Computed values

hexagonal PaNb3O10 (#183) | r²SCAN+rVV10 | theoretical band gap 2.4 eV
orthorhombic Ag2HgThTi4O12 (#71) | r²SCANh | theoretical band gap 1.8 eV